formula & space group & system & functional & remark & result \\
\hline
Co & P63/mmc & step along [-12-10] (that of faces tilted towards (0001)) on the (10-11) surface, unreconstructed, terrace ending in a close pair of planes, one layer high, from the vicinal (20-23) surface with terraces 10.0 Å wide, lowest-energy edge termination in PBEsol, whose least coordinated atom is Co with 7 neighbours, for the Co atom with 11 neighbours within 2.92 Å & GGA-PBEsol & - & displacement u$_{⊥}$ from the bulk lattice site (normal to the vicinal plane, positive outwards) 0.04 Å; average relative bond-length change Δd/d$_{bulk}$ -0.2 %; mean energy of the filled d states (E$_{F}$ set to zero) -2.12 eV; atomic magnetic moment 1.56 Bohr magnetons \\
cubic ScAl & Pm-3m & free-standing (110) slab, 0.24 nm thick,, 1 atomic layer & PBEsol on rescaled r2SCAN geometries & not checked against measurements; the relaxation wasn't fully converged & energy per atom relative to the bulk crystal at 0 K 1.467 eV atom⁻¹; excess energy per unit nominal surface area at 0 K 1.48 J/m2 \\
ordered Hf$_{0.5}$Zr$_{0.5}$O$_{2}$ & Pc & Cr$_{Hf}$ center, net spin 3 μB at charge -1 and 4 μB at charge -2 & DD-r2SCAN & such barriers missed their lab check, and real ones can be far lower & non-radiative electron-capture barrier by Marcus theory, starting from charge state -1 0.01 eV \\
hydroxylated monoclinic HfO$_{2}$(-111) with terminal and bridging OH densities of 2.3 and 2.3 nm⁻² respectively & - & band of the O-H stretch of OH bonded to Hf (one mode per cell) at the reacting site before the step O-H* + MoF6 → O-MoF5* + HF, 1.3 nm² cell & rev-vdW-DF2 & other bonds also changed, which the equation doesn't show & average length of the stretching bonds 0.972 Å \\
amorphous indium-gallium oxide (3:1 In:Ga) & - & O atom (bonded to 3 In at 2.09 to 2.12 Å), defect-free, quenched sample 7 & LAK on r2SCAN geometries & such values missed their lab check; a learned potential made the glass & nuclear quadrupole coupling constant C_Q of ¹⁷O 3.06 MHz \\
cubic PtAl$_{2}$ & Fm-3m & Ca$_{Al}$ center & r²SCAN & not checked against measurements & Ca impurity formation energy, referenced to bulk Ca and bulk Al 1.17 eV \\
diamond cubic Si & Fd-3m & As on Si's site next to interstitial N, net spin 1 μB at charge +1 and 0 μB at charge 0 & HSE & one charge is never the lowest (negative U); from an extrapolated curve; such values missed their lab check & lattice relaxation energy in charge state +1, starting from the relaxed structure of charge state 0 0.32 eV; Huang–Rhys S of the final charge state +1 after a vertical transition at the geometry of charge state 0 19 \\
wurtzite AlN & - & Hf$_{Al}$–H$_{i}$, charge -1, spin 1/2, about C1 symmetry, nucleus: Al with 4 N at 1.87 to 1.90 Å, 5.38 Å from the atom with the most spin & PBEsol on HSE06 geometries & the isotropic part lacks core polarization & ²⁷Al isotropic hyperfine coupling constant 39.8 MHz; axial part b of the aluminum-27 hyperfine interaction (A∥ = A$_{iso}$ + 2b) 1.02 MHz \\
the second transition state in the aqueous cleavage of the Si-O bond of Si-OH at a corner of the cube Si8O12, whose other corners bear H (a cluster model of SiO2) by water & - & 3 further explicit waters, in pure water, associative path; at this point: 2 H transfers & ωB97M-V/SMD//B3LYP-D4 & - & Si-O Wiberg bond order (bond to the leaving group) 0.68; IAO charge on the central Si atom 1.87 e; IAO charge q(O) of the leaving atom -0.87 e \\
additional N atom in a-W$_{4}$N & - & in one cell, at the highest saddle of the easiest endless path, with nearby atoms W 1.97, W 1.98, W 2.11, W 2.12 Å away, without zero-point energy & RPBE on rescaled r2SCAN geometries & not checked against measurements; exchange with the host's own atoms wasn't searched, and may be easier; for H in metallic glasses such barriers are mostly above the measured ones; a learned potential made the glass & E$_{a}$,perm (per atom, vs. N$_{2}$ gas) 1.06 eV; activation energy for diffusion Q$_{d}$ 2.07 eV \\
bixbyite In$_{2}$O$_{3}$ & Ia-3 & Ag$_{In}$ center, in its lowest form at each charge & HSE & the supercell may bias an open shell's anisotropy; not checked against measurements & lowest eigenvalue of the elastic dipole tensor in charge state +1, with the Fermi level at the VBM (positive for lattice expansion) -5.4 eV; intermediate principal value of the force dipole tensor (elastic dipole, positive for dilation of the crystal) in the +1 charge state, E$_{F}$ at the valence band top -1.6 eV; largest elastic dipole eigenvalue at charge +1, Fermi energy at the valence-band maximum (positive if the lattice expands) 0.0 eV \\
surface reaction TiBr$_{4}$* → TiBr$_{3}$* + Br* on aluminum-terminated Al$_{3}$Ti(110) precovered with 5.7 C$_{2}$H$_{5}$/nm² & - & 1.4 nm² cell & harmonic transition-state theory on RPBE//rev-vdW-DF2 & the barrier may be too high, as the path starts above the reactants' lowest state; the program warned about an electronic state; the layer rearranges into a higher form than its reference, and a lower one may exist; only an estimate, as no saddle converged; may be too fast, as any rise to the separated fragments isn't counted; the reactant is unbound in this method, so this means little & log10(k$_{f}$/s⁻¹) at 200 °C -6.7; log10(k$_{f}$/s⁻¹) at 300 °C -3.3; log10(k$_{f}$/s⁻¹) at 400 °C -1.0 \\
α-quartz SiO2(10-10) with 7.6 vicinal silanols per nm² & - & ordered monolayer of the aminosilane C16H37NSi (O-H* + R-SiMe2(NMe2) → O-SiMe2R* + HNMe2, R = dodecyl), 2.55 molecules per nm², 2 per cell & rev-vdW-DF2 & - & total number of gauche linkages in the tails 1 per cell; avg. no. of bonds to substrate 1 per molecule; average adsorbate–substrate bond length d(Si–O) 1.71 Å \\
the reaction CCCHCHCO* → CHCHCC* + CO* on Rh(100) & - & - & r2SCAN+rVV10//rev-vdW-DF2 & not checked against measurements & ΔE of reaction with adsorbates at infinite separation -0.45 eV \\
rearrangement of Hf(NH$_{2}$)Br$_{4}$* into Hf(HBr)(NH)Br$_{3}$* on the Hf/N termination of HfN(100) & - & - & optB88-vdW//rev-vdW-DF2 & this method puts whole depositions too far uphill & ΔE of reaction with adsorbates at infinite separation 1.70 eV \\
clean C54-TiSi$_{2}$(001) & - & surface Si atom (bonded to Si and 4 Ti, and to W of the adsorbate; level with the adsorbate-free surface's top heavy atom) beside intact adsorbed W(NtBu)2(NMe2)2, coverage 0.64 per nm² & RPBE ΔSCF on r2SCAN+rVV10 geometries & its lab check passed, but had no case like this; the thin slab distorts; the surface is metastable, as it has a lower form; partly dissociated, with a bond stretched by over 18%; a bond of the surface opens & Si 2p3/2 core-level binding energy relative to E$_{F}$ (calibrated against one experimental peak) 99.09 eV; ΔBE(Si 2p3/2) vs. the substrate peak 0.01 eV \\
hexagonal GaN & - & Be$_{Ga}$–S$_{N}$, charge 0, Cs symmetry & RPBE at r2SCAN's lattice & - & average Be–N bond length over 3 bonds to the defect Be 1.743 Å \\
amorphous indium-gallium oxide (1:1 In:Ga) & - & In atom (bonded to 5 O; 2.08 Å from the defect) at an O vacancy (charge +2; the missing O was bonded to 3 In and 1 Ga; nearest metals In at 2.1 Å, Ga at 2.2 Å, In at 2.3 Å, In at 2.6 Å and Ga at 3.4 Å) & HSE06 on r2SCAN geometries & such values missed their lab check, which had only other elements; a learned potential made the glass & ¹¹⁵In NMR quadrupolar coupling parameter C_Q 307 MHz \\
aqueous-phase oxidation of GeH$_{3}$-SiH$_{3}$ (a model cluster for SiGe) with H$_{2}$SO$_{5}$ at the Ge-Si bond & - & 3 further explicit waters, etchant at 1 mol/L, its parts already together, one-step oxidation & LC-ωPBE-D3(BJ)/SMD//B3LYP-D4 & this method missed its lab check; ωB97M-V's barriers for Ge and SiGe are far above those from measured etch rates & free energy of activation ΔG$_{act}$ (25 °C, max. rise from reactants or any prior minimum) 145.5 kJ/mol; per-bond log10 TST rate (rate in s⁻¹) for 1 M preassociated etchant at T = 25 °C -12.7 \\
YAG (Y$_{3}$Al$_{5}$O$_{12}$) & Ia-3d & Rh$_{Al}$ center, on the 16a site with 6 O neighbours at a mean 1.92 Å, with the pure elements as reservoirs & rev-vdW-DF2 with HSE06 band edges & not checked against measurements & defect formation energy at mid-gap 6.47 eV; equilibrium charge state for a mid-gap Fermi level 0.00 e \\
rhombohedral LaAlO3 & R-3c & F on O's site next to Mg on Al's site, charge 0, atom: Mg with 5 O at 1.95 to 1.99 Å and 1 F at 2.02 Å, part of the defect & PBEsol ΔSCF on r2SCAN geometries & such values missed their lab check, which had only other elements; the frozen core may make Mg's shifts 10 to 20% too large & Mg 2p XPS chemical shift vs. Mg on the Al site (q = -1) 0.45 eV \\
atomic O adsorbed on Ru(0001) precovered with 1.9 (MeCp) per nm² & - & 1.59 nm² cell & rev-vdW-DF2 & - & net Bader charge of the adsorbate -0.89 e; work function change upon adsorption, ΔΦ 0.01 eV; highest harmonic wavenumber of the adsorbate 463 cm-1 \\
cubic InAs & F-43m & in compression along [100], other stresses relaxed & GGA-PBEsol & - & σ$_{true}$ (compression positive) at compressive strain ε = 0.8% 0.37 GPa; σ$_{true}$ (compression positive) at compressive strain ε = 2% 0.89 GPa; σ$_{true}$ (compression positive) at compressive strain ε = 4% 1.70 GPa; σ$_{true}$ (compression positive) at compressive strain ε = 6% 2.41 GPa; σ$_{true}$ (compression positive) at compressive strain ε = 8% 2.99 GPa; σ$_{true}$ (compression positive) at compressive strain ε = 10% 3.49 GPa \\
acac_ad + HCOOH_ad → Hacac_ad + HCOO_ad on the (100) surface of Ir & - & Hacac: acetylacetone (enol), acac: acetylacetonate & harmonic transition-state theory on r2SCAN+rVV10//rev-vdW-DF2 & the same calculation in rev-vdW-DF2 missed its lab check on barriers; the barrier may be too low, as DFT didn't follow the whole path & log10 of the reverse rate constant in s⁻¹ at 300 °C, per site at unit coverages 6.5 \\
cubic MgO & Fm-3m & Na$_{Mg}$–V$_{Mg}$, charge 0, spin 3/2, about Cs symmetry, nucleus: O with 6 Mg at 2.07 to 2.14 Å, 5.83 Å from the atom with the most spin & HSE & - & isotropic hyperfine parameter a for ¹⁷O -0.84 MHz; anisotropic ¹⁷O hyperfine coupling constant b (A∥ = a + 2b) -1.97 MHz; nuclear quadrupole coupling constant of ¹⁷O -0.78 MHz; η$_{Q}$ 0.55; atomic spin population (Voronoi partitioning) 0.032 electrons; PAW-sphere s spin population of the atom 0.001 electrons \\
reaction Al(C2H5)2(EtCp)* → Al(C2H5)(EtCp)* + C2H5* on Al-terminated NiAl(100) & - & - & harmonic transition-state theory on rev-vdW-DF2 & this method missed its lab check on barriers; an adsorbate's ring lies on the surface, and has nearly left its metal & log10(k$_{f}$/s⁻¹) at 200 °C 7.5; log10(k$_{f}$/s⁻¹) at 300 °C 8.5; log10(k$_{f}$/s⁻¹) at 400 °C 9.2; log10 of the reverse rate constant in s⁻¹ at 300 °C, per site at unit coverages 4.5 \\
amorphous In-Ga-Zn-O (In:Ga:Zn = 3:1:1) & - & O atom (bonded to 4 Zn; 3.21 Å from the defect) at an O vacancy with one H 2.1 Å away (charge -1; as H on metal; the missing O was bonded to 1 In and 3 Zn; the metals nearest to the vacant site are Zn at 1.6 Å, Zn at 1.9 Å, In at 2.0 Å, Zn at 2.7 Å and Zn at 3.3 Å) & HSE06 on r2SCAN geometries & such values missed their lab check; a learned potential made the glass; it may ionize in a larger cell; metals trap two of the electrons, and in HSE06 such forms are almost never as stable as charge +1 & nuclear quadrupole coupling constant C_Q of ¹⁷O 2.10 MHz \\
W(110)-(2×1)-O (θ = 1/2, 3-fold hollow sites) & - & C atom (in C2H6Al; bonded to 3 H and Al; one of 2 alike) of the adsorbed product of the step AlMe3 → AlMe2* + Me*, coverage 0.88 per nm² & r2SCAN ΔSCF on r2SCAN+rVV10 geometries & its lab check passed, but had no case like this; the product may have lower forms & C 1s core-level binding energy relative to E$_{F}$ (calibrated against one experimental peak) 283.20 eV \\
ScCp2Cl adsorbed on Al/Sc-terminated Al3Sc(111) precovered with 5.4 C2H5 per nm² & - & 2.03 nm² cell & optB88-vdW//rev-vdW-DF2 & the same calculation in rev-vdW-DF2 missed its lab check on clean surfaces & binding energy to the surface (negative if bound) -0.93 eV \\
InP (F-43m) with As on 1.56% of the P sites (3.1×10²⁰ cm⁻³) & - & periodic array of neutral dopants, at the undoped r2SCAN+rVV10 lattice, no spin-orbit coupling & TASK on r2SCAN geometries & not checked against measurements & root-mean-square matrix element for electron scattering by dopants, multiplied by the cell volume, at wavevector transfer 0.93 Å⁻¹ and 0.88 eV from the band edge 12 eV Å³ \\
monoclinic ZrO$_{2}$ & - & Nb$_{Zr}$–Sr$_{Zr}$, charge 0, spin 1/2, about C1 symmetry, nucleus: Nb with 7 O at 1.83 to 2.30 Å, part of the defect, 3.92 Å from the atom with the most spin & HSE & transition-metal guests' couplings missed their lab check; this charge is never the stable one & isotropic HFCC of niobium-93 -0.25 MHz; axial part (A∥ − A$_{iso}$)/2 of the niobium-93 hyperfine tensor 0.23 MHz \\
cubic Ta & Im-3m & randomly distributed substitutional Ru on Ta sites, 3.0 per 100 lattice sites & r2SCAN on PBEsol geometries & - & approx. Ta share of PDOS(E$_{F}$) 98 %; approx. Ru share of PDOS(E$_{F}$) 2 % \\